DFT results

Within PBEsol on r2SCAN geometries, one impact of a neutral 25 eV Ar atom on pristine Si(100) in the p(2×2) asymmetric-dimer structure (incident at 75° from the normal, on a line that passes 0.90 Å from Si at the top and 1.96 Å from Si 0.7 Å below the top, slab at 0 K) (remark: not checked against measurements; one trajectory, not a mean; too near zero to tell its sign) is found to have an energy of the relaxed post-impact slab and all outgoing species at rest, relative to the initial slab plus the isolated projectile of 0.11 eV.
Within PBEsol on r2SCAN geometries, one impact of a neutral 50 eV Ar atom on α-cristobalite SiO2(101) with 4.9 F per nm² (incident along the normal, on a line that passes 0.67 Å from F 0.9 Å above the top and 1.21 Å from Si 0.6 Å below the top, slab at 0 K) (remark: not checked against measurements; one trajectory, not a mean) is found to have an energy of the relaxed post-impact slab and all outgoing species at rest, relative to the initial slab plus the isolated projectile of 3.08 eV.